Computed values

ErNiSn (Pnma)
functional: r²SCAN
ε_2^inter(0.5 eV): 34
ε_2^inter(0.75 eV): 18
ε_2^inter(1 eV): 19
ε_2^inter(1.25 eV): 19
ε_2^inter(1.5 eV): 19
ε_2^inter(2 eV): 15

PtInGe (P4/nmm)
functional: r²SCAN
ε_2^inter(0.5 eV): 70
ε_2^inter(0.75 eV): 58
ε_2^inter(1 eV): 49
ε_2^inter(1.25 eV): 37
ε_2^inter(1.5 eV): 22
ε_2^inter(2 eV): 13

Y3RuZn (Fmmm)
functional: r²SCAN
ε_2^inter(0.5 eV): 69
ε_2^inter(0.75 eV): 46
ε_2^inter(1 eV): 36
ε_2^inter(1.25 eV): 27
ε_2^inter(1.5 eV): 22
ε_2^inter(2 eV): 18

BaNi3Ag2 (P6/mmm)
functional: r²SCAN
ε_2^inter(0.5 eV): 42
ε_2^inter(0.75 eV): 27
ε_2^inter(1 eV): 34
ε_2^inter(1.25 eV): 31
ε_2^inter(1.5 eV): 27
ε_2^inter(2 eV): 18

TiNi9As2 (P4/mmm)
functional: r²SCAN
ε_2^inter(3 eV): 16
ε_2^inter(5 eV): 8.2

Mg2PtGa3 (P6_3/mmc)
functional: r²SCAN
ε_2^inter(0.5 eV): 46
ε_2^inter(0.75 eV): 23
ε_2^inter(1 eV): 18
ε_2^inter(1.25 eV): 31
ε_2^inter(1.5 eV): 40
ε_2^inter(2 eV): 38

Mg2Cu4Ga3 (Cmce)
functional: r²SCAN
ε_2^inter(3 eV): 12
ε_2^inter(5 eV): 4.8

Sc4CCl5 (C2/m)
functional: r²SCAN
ε_2^inter(0.5 eV): 4.4
ε_2^inter(0.75 eV): 5.0
ε_2^inter(1 eV): 3.3
ε_2^inter(1.25 eV): 2.4
ε_2^inter(1.5 eV): 3.8
ε_2^inter(2 eV): 7.7

ZrTiAu4 (P4/mmm)
functional: r²SCAN
ε_2^inter(0.5 eV): 21
ε_2^inter(0.75 eV): 34
ε_2^inter(1 eV): 32
ε_2^inter(1.25 eV): 21
ε_2^inter(1.5 eV): 23
ε_2^inter(2 eV): 21

Y4Ni2InSn4 (C2/m)
functional: r²SCAN
ε_2^inter(3 eV): 15
ε_2^inter(5 eV): 8.2

NiCu5Zn6 (Immm)
functional: r²SCAN
ε_2^inter(0.5 eV): 60
ε_2^inter(0.75 eV): 17
ε_2^inter(1 eV): 8.7
ε_2^inter(1.25 eV): 6.3
ε_2^inter(1.5 eV): 5.5
ε_2^inter(2 eV): 6.2

Sc8Ge3BiTe4 (R-3m)
functional: r²SCAN
ε_2^inter(3 eV): 12
ε_2^inter(5 eV): 7.7

BaPtCuGa (R3m)
functional: r²SCAN
ε_2^inter(3 eV): 5.0
ε_2^inter(5 eV): 4.4

Pd6Au2Zn (C2/m)
functional: r²SCAN
ε_2^inter(3 eV): 11
ε_2^inter(5 eV): 5.2

La2Mg4PdCu (Amm2)
functional: r²SCAN
ε_2^inter(0.5 eV): 65
ε_2^inter(0.75 eV): 48
ε_2^inter(1 eV): 33
ε_2^inter(1.25 eV): 29
ε_2^inter(1.5 eV): 31
ε_2^inter(2 eV): 21

Mg2Ag5Ga4 (Immm)
functional: r²SCAN
ε_2^inter(0.5 eV): 82
ε_2^inter(0.75 eV): 61
ε_2^inter(1 eV): 49
ε_2^inter(1.25 eV): 38
ε_2^inter(1.5 eV): 24
ε_2^inter(2 eV): 23

FeCo2Ni (Cmme)
functional: r²SCAN
ε_2^inter(3 eV): 17
ε_2^inter(5 eV): 4.8

La2AuAl3 (Fmmm)
functional: r²SCAN
ε_2^inter(3 eV): 7.9
ε_2^inter(5 eV): 9.7

YbIrSi (Pnma)
functional: r²SCAN
ε_2^inter(3 eV): 12
ε_2^inter(5 eV): 9.0

Ba3SrPd (Pm-3m)
functional: r²SCAN
ε_2^inter(3 eV): 5.8
ε_2^inter(5 eV): 1.9

NiCu2Au (I-4m2)
functional: r²SCAN
ε_2^inter(0.5 eV): 40
ε_2^inter(0.75 eV): 33
ε_2^inter(1 eV): 28
ε_2^inter(1.25 eV): 25
ε_2^inter(1.5 eV): 23
ε_2^inter(2 eV): 20

Sc4Au2O (I4/mmm)
functional: r²SCAN
ε_2^inter(0.5 eV): 21
ε_2^inter(0.75 eV): 11
ε_2^inter(1 eV): 19
ε_2^inter(1.25 eV): 36
ε_2^inter(1.5 eV): 18
ε_2^inter(2 eV): 13

Nb2SnC MAX phase
functional: r²SCAN
ε_2^inter(3 eV): 17
ε_2^inter(5 eV): 13

AuSb2As (Cm)
functional: r²SCAN
ε_2^inter(0.5 eV): 46
ε_2^inter(0.75 eV): 65
ε_2^inter(1 eV): 50
ε_2^inter(1.25 eV): 42
ε_2^inter(1.5 eV): 38
ε_2^inter(2 eV): 32